Computed values

crystal & case & method & remark & result \\
\hline
amorphous multicomponent oxide with In, Ga and Zn cations in a mole ratio of 1:4:1 & In atom (with a share of the trapped electrons; neighbours O at 2.16, 2.21 and 2.30 Å; nearest metal Ga at 2.99 Å; 3.71 Å from the defect) at interstitial H (charge -1; as a hydroxyl; nearest metals Ga at 2.4 Å, Ga at 2.7 Å, In at 2.8 Å, In at 3.0 Å and Ga at 3.1 Å) & r2SCAN & a learned potential made the glass; metals trap two of the electrons, and in HSE06 such forms are almost never as stable as charge +1 & sphere-projected s population difference for the same atom (defective minus defect-free) 0.28 \\
amorphous InZnO_x (In/Zn = 1/1) & O atom (bonded to 3 In and 1 Zn; 3.47 Å from the defect) at an O vacancy (charge 0; the missing O was bonded to 3 In and 1 Zn; nearest metals Zn at 1.6 Å, In at 2.0 Å, In at 2.0 Å, In at 2.9 Å and In at 3.1 Å) & r2SCAN & such values missed their lab check; a learned potential made the glass & ¹⁷O quadrupolar coupling constant C_Q -2.55 MHz; quadrupolar asymmetry parameter η$_{Q}$ 0.20 \\